DFT results

According to r²SCAN, the (110) surface plane of magnesium cadmium tin telluride (Mg<sub>4</sub>Cd<sub>11</sub>SnTe<sub>16</sub>) (#121) (remark: perhaps lowered by a distortion) has a surface energy per unit area of 0.5 J m⁻². According to r2SCAN+U, calcium chromium oxide (CaCrO<sub>3</sub>) (#62) has a largest atom-resolved magnetic moment of 1.63 Bohr magnetons, a magnetization of 0.00 T and an energetic preference for ferromagnetism over the lowest-lying alternative ordering of -16 meV per magnetic atom. Experiment gives CaCrO3 (Pnma) an ordered moment of 1.09 μB (orthorhombic perovskite, for Cr). At the r²SCAN level, intermetallic Tc<sub>6</sub>Co<sub>5</sub>Ga (#51) shows a shear modulus μ of 102 GPa and an elastic modulus (E) of 267 GPa. At the r²SCAN level, AsTeY (#62) shows an incompressibility of 68 GPa. According to r²SCAN, the (111) surface of ZrCoBC (P4/nmm) has an electron work function of 4.2 eV. At the r²SCAN level, the Mg<sub>i</sub> defect in C<sub>3</sub>GaNSi<sub>3</sub> (#6) shows an interstitial magnesium binding energy of -7.89 eV, an insertion voltage for a single Mg atom of -3.94 V, a ΔV<sub>rel</sub>(Mg_i) of 14.1 Å^3 and a change in total magnetic moment of the cell on adding one Mg atom of 0.00 Bohr magnetons. According to r2SCAN+U, La3MoO6 (R-3) has an average volume per atom of 17 A^3/atom. At the r²SCAN level, Fe3Ni13 (P4/mmm) shows a crystal density of 8.97 g/cm^3, an energy relative to competing phases of 6 meV per atom, a cohesive energy E<sub>c</sub> of 4.75 eV/atom and a D(E<sub>F</sub>) of 0.75 per eV per atom. According to HSE, ZnSO<sub>4</sub> (zinc sulfate) (#82) has a calculated bandgap of 6.7 eV. According to r²SCAN, zirconium lead oxide (Zr<sub>3</sub>PbO) (#63) has an average volume per atom of 19 A^3/atom. At the HSE level, BaO<sub>6</sub>Te<sub>2</sub> (#63) shows a calculated bandgap of 3.4 eV. At the HSE06+D3 level, the V<sub>S</sub><sup>×</sup> defect in S<sub>3</sub>SbSc (#11) (S-rich limit) shows an E<sub>form</sub> of 2.5 eV.